First-principles data

| compound | case | theory | remark | Si 2p3/2 core-level binding energy (CLBE, from the surface's pre-adsorption vacuum level, aligned to one measured peak) [eV] | Si 2p3/2 binding energy shift relative to the substrate peak [eV] |
|---|---|---|---|---|---|
| bare β-Si3N4(0001) | surface Si atom (bonded to 4 N; 0.2 Å below the adsorbate-free surface's top heavy atom) beside reacted CF4 (split into CF2 (on N) and 2 × F (on Si)), coverage 0.67 per nm² | HSE06 ΔSCF on r²SCAN+rVV10 geometries | its lab check passed, but had no case like this; the surface is metastable, as it has a lower form; other products may be lower | 108.03 | 1.22 |